When Ca2AsCl (P4/mmm) is calculated with PET-MAD-S 1.6 (machine-learned potential), the bulk modulus B0 is 44 GPa.
We ran SevenNet-0 (machine-learned potential) on LiCa4P3N6 (Im-3m) and found that its bulk modulus B0 is 67 GPa.
When In6Te3SeS2 (P1) is calculated with rVV10, the bulk modulus B0 is 25 GPa.
When Al4S4BrClI2 (P1) is calculated with HSE06+D3(BJ), the bulk modulus B0 is 16 GPa.
When HfTi2Au9 (P-3m1) is calculated with MACE-MPA-0 (machine-learned potential), the bulk modulus B0 is 135 GPa.
We ran DFT-PBEsol on Rb2K2Sr3CaAs4 (Fmm2) and found that its bulk modulus B0 is 19 GPa.
When Nb6Mo4CoRu (I4/mmm) is calculated with DFT-PBEsol, the bulk modulus B0 is 227 GPa.
We ran DFT-PBEsol on RbGaSbH (P3m1) and found that its bulk modulus B0 is 27 GPa.
We ran DFT-HSE06 on ZrRu3B (Pm-3m) and found that its bulk modulus B0 is 266 GPa.
We ran PET-MAD-S 1.6 (machine-learned potential) on Ga4AlBSb6 (P3m1) and found that its bulk modulus B0 is 54 GPa.
We ran MACE-MPA-0 (machine-learned potential) on SrYZn4 (Immm) and found that its bulk modulus B0 is 43 GPa.
We ran PET-MAD-S 1.6+D3(BJ) (machine-learned potential) on Cs2RbKF4 (P2/m) and found that its bulk modulus B0 is 30 GPa.